Computed values

r2SCAN+rVV10 gives the band of the Si-O stretch of OH bonded to Si (the lower in wavenumber of 2 such; one mode per cell) at the reacting site before the step O-H* + O-Si(nPr)Cl2* → (O)2Si(nPr)Cl* + HCl (earlier: Si(nPr)Cl3 binds at O-H and loses Cl as HCl) on amorphous SiO2 with 4.1 OH/nm² (slab model with a cell area of 1.5 nm²) (remark: such values missed their lab check in r2SCAN+rVV10; one small patch, and a learned potential made the glass) a harmonic wavenumber of 936 cm-1 and a harmonic wavenumber with D in place of H of 928 cm-1. r2SCAN+rVV10 gives the band of the Hf-O stretch of OH bonded to Hf (3 modes per cell) on hydroxylated monoclinic HfO2(-111), with 2.3 terminal OH and 2.3 bridging OH per nm² (1.3 nm² cell) (remark: such values missed their lab check in r2SCAN+rVV10) a harmonic wavenumber (intensity-weighted mean) of 542 cm-1. r2SCAN predicts that an interstitial F atom complexed with P at the Ge position in zinc-blende SiGe (an ordered alloy, charge 0, C3v symmetry, local vibrational mode: the 5th highest of 5, 2-fold degenerate, in a phonon gap) (remark: its lab check passed, but had no case like this) has a harmonic wavenumber of 252 cm-1. rev-vdW-DF2 predicts that the band of the N-H stretch of weakly hydrogen-bonded NH2 bonded to Hf and Si (the lower in wavenumber of 2 such; one mode per cell) at the reacting site after the step N-H* + HfI4 → N-HfI3* + HI on β-Si3N4(0001) covered with NH2 (6.0 nm⁻²) and NH (6.0 nm⁻²) (slab model with a cell area of 1.5 nm²) (remark: such values missed their lab check in r2SCAN+rVV10; the product may have lower forms) has a harmonic wavenumber of 3161 cm-1. rev-vdW-DF2 predicts that the band of the Zn-C stretch of CH2 bonded to C and Zn (one mode per cell) at the reacting site before the step ZnEt* → Zn* + Et* (earlier: ZnEt2 dissociates at its bond to Et) on pristine Ru(0001) (slab model with a cell area of 1.0 nm²) (remark: such values missed their lab check in r2SCAN+rVV10) has a harmonic wavenumber of 494 cm-1. r2SCAN+rVV10 predicts that a gain peak (mostly the O-H stretch of hydrogen-bonded OH bonded to two Zr; the lower in wavenumber of 2 such) in the infrared difference spectrum (after less before, reacting groups only, field normal to the surface, 20 cm-1 line width) of the step O-H* + SiMe3(NMe2) → O-SiMe3* + HNMe2 on hydroxylated monoclinic ZrO2(001), with 7.5 bridging OH per nm² (1.1 nm² cell) (remark: such values missed their lab check in r2SCAN+rVV10; the product may have lower forms) has a harmonic wavenumber of 3373 cm-1. r2SCAN gives Si on the Hf site complexed with Si on the Hf site in HfSiO4 (hafnium silicate) (space group I4_1/amd) (charge +2, C1 symmetry, local vibrational mode: the highest of 4 found about its light atoms, in a phonon gap) (remark: its lab check passed, but had no case like this; further local modes may be missing) a harmonic wavenumber of 753 cm-1 and a harmonic wavenumber (³⁰Si in place of ²⁸Si at both of the defect's Si) of 748 cm-1. r2SCAN+rVV10 predicts that the band of the O-H stretch of hydrogen-bonded OH bonded to two Al (2 modes per cell) at the reacting site before the step O-H* + RuCp2 → O-Ru(C5H5)* + CpH on hydroxylated alpha-Al2O3 (0001) carrying 15.3 × 10¹⁴ bridging OH/cm² (slab model with a cell area of 1.4 nm²) (remark: such values missed their lab check in r2SCAN+rVV10) has a harmonic wavenumber (intensity-weighted mean) of 3583 cm-1 and a harmonic wavenumber with D in place of H of 2608 cm-1. r2SCAN gives B on Ga's site next to a vacancy of N in wurtzite GaN (space group P63mc) (charge +1, C3v symmetry, local vibrational mode: the 3rd highest of 5, mostly of atoms other than the defect's B, 2-fold degenerate, in a phonon gap) (remark: its lab check passed, but had no case like this) a harmonic wavenumber of 486 cm-1. rev-vdW-DF2 gives the band of the bend of OH bonded to Hf and In (the lower in wavenumber of 2 such; one mode per cell) at the reacting site after the step O-HfCl3* + H2O → O-HfCl2(OH)* + HCl (earlier: HfCl4 binds at O-H and loses Cl as HCl) on amorphous InGaZnO4 with 6.9 OH/nm² (slab model with a cell area of 1.2 nm²) (remark: such values missed their lab check in r2SCAN+rVV10; one small patch, and a learned potential made the glass; other bonds also changed, which the equation doesn't show; the product may have lower forms; less sure, as it couples to atoms that were held) a harmonic wavenumber of 433 cm-1. HSE06 predicts that a substitutional Si dopant complexed with a substitutional Ga dopant in diamond-cubic germanium (space group Fd-3m) (at the measured lattice, charge -1, C3v symmetry, local vibrational mode: the highest of 2, mainly a stretch of Ga-Si) has a harmonic wavenumber (64-site cell, one k-point) of 398 cm-1. rev-vdW-DF2 gives the band of the W-Cl stretch of Cl bonded to W (one mode per cell) at the reacting site after the step WCl5 → WCl4* + Cl* on pristine Ir(111) (slab model with a cell area of 1.0 nm²) (remark: such values missed their lab check in r2SCAN+rVV10; the product may have lower forms) a harmonic wavenumber of 357 cm-1.